Computed values

TbZn3 (Pnma) was studied in r²SCAN, where its bulk modulus equals 81 GPa. Within r2SCAN+rVV10, LiMgGa2Br5 (Cmc2_1) is found to have an electron effective mass of 0.71 m_e.